First-principles data

HSE06 run on CsLiZn3O4 (space group Cm) finished: theoretical band gap = 3.55 eV
r2SCAN+rVV10 run on LiSnSe2 (space group Cm) finished: bulk modulus = 24 GPa
r2SCAN+U run on Fe9O10 (space group P-1) finished: theoretical least direct gap = 1.22 eV
HSE06 run on Bi2MnScO6 (space group C2/c) finished: volume = 13.1 Å³/atom
r2SCAN run on Mo3NiB3 (space group Cmcm) finished: volume = 10.2 Å³/atom
r2SCAN run on Na2Al2TeS3 (space group Fmm2) finished: bulk modulus = 26 GPa
r2SCAN run on Sr2AlO3F (space group P4/nmm) finished: shear modulus = 67 GPa, Young's modulus = 168 GPa
r2SCAN+rVV10 run on Rb2AsCl5 (10-1) surface (space group P2_1/c) finished: surface energy = 0.19 J/m2